Within r2SCAN, a cadmium substitutional on tantalum ($\mathrm{Cd_{Ta}}$) in ferroelectric lithium metatantalate [R3c] (remark: this charge state isn't settled) is found to have a distance from the Cd atom to its nearest neighbour, O (charge +3) of 2.12 Å, a displacement of the Cd atom from the lattice site (charge +3) of 0.05 Å, a distance from the Cd atom to its nearest neighbour, O (charge +2) of 2.08 Å, a displacement of the Cd atom from the lattice site (charge +2) of 0.08 Å, a distance from the Cd atom to its nearest neighbour, O (charge -1) of 2.12 Å and a displacement of the Cd atom from the lattice site (charge -1) of 0.03 Å.